CoCuSi4 (space group R-3m), Ag_Cu center, 1 in 4 by vdW-DF-C09 -> average DOS within approximately ±0.4 eV of the Fermi level 0.289 states/eV per atom
MoMn2Si (space group Fm-3m) by DFT (PBEsol) (remark: doubtful) -> average DOS within approximately ±0.4 eV of the Fermi level 0.500 states/eV per atom
In4CN3 (space group Pm-3m), As_C center, 1 in 4 by DFT (PBEsol) -> average DOS within approximately ±0.4 eV of the Fermi level 0.302 states/eV per atom
Fe2Co3Ni3 (space group P-4m2), Al_Co center (next to 4 Co, 4 Fe and 4 Ni), 16.7% Al by DFT (PBE) -> average DOS within approximately ±0.4 eV of the Fermi level 0.885 states/eV per atom, near-EF spin polarization -44.44 %, net spin magnetization integrated over the cell 21.14 μ_B, max. atomic spin moment ms 2.698 μ_B
Ti3IrSi4 (space group Pmc2_1), neutral V_Ti center (site 3 of 3), 32-atom cell by DFT (PBE) -> average DOS within approximately ±0.4 eV of the Fermi level 0.567 states/eV per atom
AuCuSn2 (space group P3m1) by AM05 (remark: doubtful) -> average DOS within approximately ±0.4 eV of the Fermi level 0.323 states/eV per atom
VNiSi (space group F-43m) by DFT (PBEsol) (remark: doubtful) -> average DOS within approximately ±0.4 eV of the Fermi level 0.998 states/eV per atom, near-EF spin polarization 63.92 %
Si3C (space group P-4m2), Sb_Si center (next to 4 Si), 16.7% Sb by DFT (PBE) -> average DOS within approximately ±0.4 eV of the Fermi level 0.236 states/eV per atom
Ge2SiC (space group Cm), neutral V_Ge center (next to 4 Ge), 32-atom cell by optB88-vdW -> average DOS within approximately ±0.4 eV of the Fermi level 0.089 states/eV per atom
Cs4Ba5Na3 (space group Amm2) by MS2 -> average DOS within approximately ±0.4 eV of the Fermi level 1.271 states/eV per atom
Cu2TlTe2 (space group I4/mmm) by DFT (LDA) -> average DOS within approximately ±0.4 eV of the Fermi level 0.370 states/eV per atom
NbWS2Se2 (space group P3m1), N_S center (next to 3 Nb), 1 in 8 by GFN1-xTB (tight binding) -> average DOS within approximately ±0.4 eV of the Fermi level 0.446 states/eV per atom
NiAs-type aluminum arsenide(11-20), 9.4 Å film by DFT (PBEsol) -> average DOS within approximately ±0.4 eV of the Fermi level 0.252 states/eV per atom
Fe6GaBi (space group P-6m2), Cu_Fe center (site 1 of 2), 1 in 18 by DFT (PBE) -> average DOS within approximately ±0.4 eV of the Fermi level 0.784 states/eV per atom, near-EF spin polarization -19.95 %, net spin magnetization integrated over the cell 37.71 μ_B, max. atomic spin moment ms 2.228 μ_B
Sn2Si3CGe4 (space group Imm2) by DFT (r2SCAN) -> average DOS within approximately ±0.4 eV of the Fermi level 0.102 states/eV per atom
Hf2Au (space group I4/mmm) by RPBE -> average DOS within approximately ±0.4 eV of the Fermi level 0.498 states/eV per atom